Simulation summary

Formula & Case & Functional & Remark & Calculated mean energy of the majority-spin Ge p level in the gap (above the valence band edge) [eV] & Calculated bottom of the majority-spin Ge p level in the gap (above the valence band edge) [eV] & Calculated top of the majority-spin Ge p level in the gap (above the valence band edge) [eV] & Filling of the majority-spin Ge p level in the gap [%] & Share on Ge of the majority-spin Ge p level in the gap [%] \\
\hline
c-BN:Ge (F-43m) with Ge_N on 3.12% of N sites, 2.7×10²¹ cm⁻³ & periodic array of neutral dopants, at the undoped r2SCAN lattice, site symmetry 3m, no spin-orbit coupling & TASK on r²SCAN geometries & not checked against measurements; another form is close in energy, and other methods may prefer it & 1.95 & 1.53 & 2.25 & 100 & 34 \\